elementary step CF₃* + * → CF₂* + F* on Ir(111) by r2SCAN+rVV10//rev-vdW-DF2 (remark: the same calculation in rev-vdW-DF2 missed its lab check) → activation barrier from the adsorbed reactant 0.29 eV
Cu boundary self-diffusion along the Σ5 (210)[001] symmetrical tilt GB in fcc Cu by r²SCAN (remark: this method missed its lab check) → migration barrier of the Cu vacancy (along [001]) 0.32 eV, migration barrier of the Cu vacancy (along [1-20]) 0.35 eV, migration barrier of the Cu self-interstitial (along [001]) 0.51 eV, migration barrier of the Cu self-interstitial (along [1-20]) 0.74 eV
gas-phase ion-pair formation e⁻ + Al(acac) → Al⁺ + acac⁻ + e⁻, acac: acetylacetonato by CCSD(T)//ωB97X-D3(BJ) (remark: not checked against measurements) → thermochemical threshold energy at 0 K 8.37 eV
hydrogen-passivated silicon (001) surface with 2×1 periodicity, reaction Ge2H6(g) + H* → GeH3* + GeH4(g) (exchange with a surface group; the molecule's Ge atom gives one of its own H atoms to the leaving group, and takes the surface's) at a surface Si atom, 2.36 nm² cell by ωB97M-V//r2SCAN+rVV10 with a CCSD(T) cluster correction (remark: not checked against measurements; a lower path may exist) → activation barrier (from the adsorbed state) 1.96 eV, transition-state energy (relative to the separated reactants) 1.49 eV, reverse barrier (from the adsorbed products) 1.88 eV, overall barrier (largest rise from any state to a later one, desorption included) 1.96 eV
H_O (one H on an O site) in amorphous In-Ga-Zn oxide with In:Ga:Zn = 2:1:1, charge +1, with H bonded to Zn at 1.70 Å, In at 2.08 Å, In at 2.17 Å, and 2.59 Å from the nearest O by r²SCAN (remark: a learned potential made the glass; this method's wavenumbers just missed their lab check) → highest harmonic wavenumber of H 1425 cm-1, Bader charge of H -0.51 e
gaseous AlMeI2, name: diiodo(methyl)aluminium by ωB97X-D3(BJ) → Hirshfeld charge on the Al atom 0.44 e, Hirshfeld charge on the methyl ligand -0.15 e, Hirshfeld charge on each I atom -0.15 e
zinc-blende gallium(III) phosphide, V_Ga–O_P complex, in its lowest form at each charge by DD-r2SCAN (remark: not checked against measurements) → relaxation volume (charge -2, Fermi level at the valence band top) -24.0 Å³, relaxation volume (charge -2, Fermi level at the conduction band bottom) -18.3 Å³, slope of the formation energy with tensile biaxial strain in the (001) plane (charge -2, Fermi level at the valence band top) 156 meV/%, slope of the formation energy with tensile strain under uniaxial stress along [110] (charge -2, Fermi level at the valence band top, minimum over orientations) 50 meV/%, slope of the formation energy with tensile strain under uniaxial stress along [110] (charge -2, Fermi level at the valence band top, maximum over orientations) 102 meV/%
3C-SiC (F-43m), Ga migration by the interstitial mechanism, path: the lowest for long-range travel, charge +3 by PBEsol (remark: not checked against measurements) → migration barrier 2.60 eV
BiPtTe (P213), r2SCAN structure by LAK (remark: without dispersion, so weakly bound layers or chains may lie too far apart) → product ρλ of resistivity and mean free path (constant mean free path) 19.5 ×10⁻¹⁶ Ω m²
Ti(CH₃CH(CH₂)CH₃)Br₃* → TiBr₃* + CH₃CH(CH₂)CH₃* on the Al-terminated Al₃Ti(110) surface by harmonic transition-state theory on r2SCAN+rVV10//rev-vdW-DF2 (remark: the same calculation in rev-vdW-DF2 missed its lab check on barriers; may include the slab's own magnetism; the program warned about an electronic state) → log10 of the backward rate constant in s⁻¹ (300 °C, per site at unit coverages) 8.0
Si-O cleavage by aqueous HF/CH3COOH in a SiF₃-OSi(OH)₃ cluster representing SiO₂, 3 further explicit waters, etchant at 1 mol/L, its parts already together, associative path by ωB97M-V/SMD//B3LYP-D4 (remark: this method missed its lab check; the change with temperature is unreliable) → Gibbs energy barrier at 80 °C (largest rise from the reactants or any minimum reached first) 37.3 kJ/mol, log10 of the Eyring rate per bond in s⁻¹ (80 °C, 1 mol/L of preassociated etchant) 7.4
gas-phase reaction Si(CH3)3(NHSi(CH3)3) + Si(NH2)(OSiH3)3 → Si(CH3)3(NHSi(OSiH3)3) + Si(CH3)3(NH2), second reactant: a molecular model of an amino group on oxide; surface modeled: silicon oxynitride by PW6B95-D3(BJ)//ωB97X-D3(BJ) (remark: not checked against measurements) → reaction enthalpy at 298 K -6.6 kJ/mol